Simulation summary

According to CCSD(T)//ωB97X-D3(BJ), gaseous Mo(NtBu)Br (name: bromo(tert-butylimido)molybdenum) (remark: not checked against measurements) has an adiabatic ionization energy of 7.32 eV, a vertical electron affinity (VEA) of 1.25 eV, an EA_ad of 1.38 eV and a first VDE of the corresponding monoanion of 1.36 eV.
At the CCSD(T)//ωB97X-D3(BJ) level, gaseous SeH(NEt2) (name: (diethylamido)hydridoselenium) (remark: not checked against measurements; the ion is at best metastable) shows an adiabatic ionization energy of 7.55 eV.
At the ωB97M-V//ωB97X-D3(BJ) level, gaseous SiF2(NiPr2) (name: (diisopropylamido)difluorosilicon) (remark: not checked against measurements; the ion is at best metastable) shows an adiabatic ionization energy of 6.59 eV.
According to ωB97M-V//ωB97X-D3(BJ), gaseous MoF5(NiPr2) (name: (diisopropylamido)pentafluoromolybdenum) (remark: not checked against measurements; the ion is at best metastable) has an adiabatic ionization energy of 9.05 eV.
At the CCSD(T)//ωB97X-D3(BJ) level, gaseous Hf(EtCp) (name: (ethylcyclopentadienyl)hafnium) (remark: not checked against measurements; spin-contaminated; a ground state's spin is unsure) shows an adiabatic ionization energy of 6.03 eV and an EA_ad of 0.40 eV.
According to ωB97M-V//ωB97X-D3(BJ), gaseous Ru(CO)3(NH3) (name: amminetricarbonylruthenium) (remark: not checked against measurements; unsure, as CCSD(T) disagrees) has an adiabatic ionization energy of 6.46 eV.
At the r2SCAN-D4//ωB97X-D3(BJ) level, gaseous WCl5(OtBu) (name: (tert-butoxo)pentachlorotungsten) (remark: not checked against measurements; the ion is at best metastable) shows an adiabatic ionization energy of 9.31 eV.